First-principles data

| Formula | Case | Functional | Remark | log10 of the reactive sticking coefficient at 300 °C, neglecting site blocking by the layer |
|---|---|---|---|---|
| reaction Mo(CH2CHCH2)Cp(CO)2* → MoCp(CO)2* + CH2CHCH2* on Mo(110) precovered with 1.7 CH2CHCH2 per nm² | 1.75 nm² cell | harmonic transition-state theory on rev-vdW-DF2 | this method missed its lab check on clean surfaces' barriers; may be too fast, as any rise to the separated fragments isn't counted | 0.0 |